At the HSE06 level, the Al site occupied by Ti in a stack of amorphous Al2O3 between two TiN(001) contacts with an extra 5.2 O per nm² (d = 2.2 Å from the electrode's outermost plane, interface 1, 1 N + 5 O coordination, 8.6×10¹³ cm^-2) (remark: one site in one model) shows a Bader electrons gained by the electrode from the defect of 0.31 and a charge state of the Ti atom by Bader charge partitioning of 2.37 e.

At the RPBE//rev-vdW-DF2 level, the (021) surface of ScSi (Cmcm) (outer planes as cut: Si/Sc/Sc/Si at depths of 0.0/1.1/1.3/2.4 Å, axes: 4.0 × 9.9 × 3.7 Å) (remark: not checked against measurements) shows a surface energy per unit area of 1.45 J/m2.

According to HSE06 on r²SCAN geometries, an H atom (neighbours Ga at 1.58 Å (which has 3 O), In at 2.13 Å (4 O); nearest O at 2.59 and 2.79 Å) at an O vacancy holding one H (charge 0; as H on metal; the missing O was bonded to 1 In and 2 Ga; nearest metals Ga at 1.7 Å, In at 2.3 Å, Ga at 2.5 Å, Ga at 3.5 Å and Zn at 3.6 Å) in underdense amorphous InGaZnO4 of density 5.53 g/cm³ (remark: a learned potential made the glass; it may ionize in a larger cell; this form is never the stable one in HSE06) has a local s spin magnetization inside the PAW sphere of 0.013 electrons.

According to HSE06 on r²SCAN+rVV10 geometries, monoclinic (P21/c) ZrO2 with Mg on 3.12% of the cation sites and compensating vacancies on 1.56% of the O sites (clamped to the polar phase's (111) plane at +3% biaxial strain, in its own lowest orientation, one quasi-random Zr31MgO63 cell) (remark: not checked against measurements; the polar phase is strongly distorted) has a total energy difference with respect to the Pca2_1 ferroelectric film of -50.2 meV per formula unit.

At the rev-vdW-DF2 level, the N(CH3)2 adsorbate layer on the mixed Mo–N termination of β-Mo2N(001) (supercell area of 1.08 nm²) shows a work function of the adsorbate-covered surface at 6.5 per nm² of 3.05 eV and a mean atoms-in-molecules (Bader) net charge per adsorbate at 6.5 per square nanometre of -0.47 e.

According to r²SCAN + one-dimensional multiphonon theory with HSE06 coupling, Ir on Si's site in alpha-quartz SiO2 (P3221) (net spin 2 μB at charge -1 and 1 μB at charge -2) (remark: the repulsion is overstated; such values missed their lab check badly, and real capture can be far faster) has a direct multiphonon-emission cross section for conduction-band electron capture at 300 K, q = -1 of 1.3e-20 cm².

According to harmonic transition-state theory on rev-vdW-DF2, the reaction Al(N(CH3)2)2* + TiCpCl3* → Al(N(CH3)2)2Cl* + TiCpCl2* on Al-terminated γ-TiAl(110) (remark: this method missed its lab check on barriers; close to its periodic image, so may depend on the cell's size) has a log₁₀(k_−1/s⁻¹), reverse step, per site with θ = 1 for each reacting adsorbate, T = 300 °C of 4.7.

At the DD-PBE0 on HSE06 geometries level, a vacancy–F defect pair (V_Si–F_O) in sinoite (disilicon dinitride oxide) (charge -2, spin 1/2, about C1 symmetry, nucleus: N with 2 Si at 1.68 Å, with the most spin) shows an isotropic hyperfine parameter A_iso of ¹⁴N of 54.5 MHz, a ¹⁴N anisotropic hyperfine constant b (A∥ = a + 2b) of 37.7 MHz, a C_Q(¹⁴N) of 5.34 MHz and a net unpaired spin inside the atomic Voronoi polyhedron of 0.809 electrons.

According to DD-PBE0 on HSE06 geometries, Au on Si's site in diamond cubic Si (Fd-3m) (charge 0, spin 1/2, about C1 symmetry, nucleus: Si with 4 Si at 2.35 to 2.36 Å, 7.79 Å from the atom with the most spin) (remark: not the lowest state that a search found; the ground state is unsure) has a net unpaired spin inside the atomic Voronoi polyhedron of 0.030 electrons.

At the CCSD(T)//ωB97X-D3(BJ) level, the gas-phase reaction TaCl5 + H2O2 → Ta(OOH)Cl4 + HCl (remark: the same calculation in ωB97M-V missed its lab check on transition metals' reaction enthalpies) shows a molar reaction enthalpy Δ_rH at T = 298 K of -26.6 kJ mol⁻¹.

At the scalar-relativistic r²SCAN level, the Se + Sn system (two neutral atoms in free space) (lowest-energy state found, μ > 0 for Sn(δ+) polarity) shows a dipole moment μ at an interatomic distance of 0.7 Å of -2.72 D, a dipole moment μ at an interatomic distance of 0.8 Å of -1.71 D, a dipole moment μ at an interatomic distance of 0.9 Å of -1.02 D, a dipole moment μ at an interatomic distance of 1 Å of -0.76 D, a dipole moment μ at an interatomic distance of 1.1 Å of -0.70 D and a dipole moment μ at an interatomic distance of 1.2 Å of -0.69 D.

According to HSE06 ΔSCF, an O atom (bonded to 2 Si at 1.63 to 1.65 Å with an angle of 121°; 3.4 Å from the defect's centre; 1.8 Å into the Si from the interface) at a Si dangling bond (backed by three Si, a model of the Pb1 centre) (charge 0; spin moment 1 μB; 1.1 Å into the Si from the interface) in a stack of (001)Si/Si4O5N2 structure (remark: atoms' shifts narrowly missed their lab check; one small model of the interface; the mean of any spin-split line) has an O 1s core-level shift (CLS) referenced to the same atom in the defect-free cell of -0.06 eV.